First-principles data

Calculations on Ta3VSn4 [Amm2, orthorhombic] with DFT (r2SCAN) yield an average distance from Ta to its 13 nearest neighbors of 3.021 angstrom.